According to DFT (r2SCAN), CoNiIn2 (space group P4/mmm) has a calculated band gap of 0.0 eV.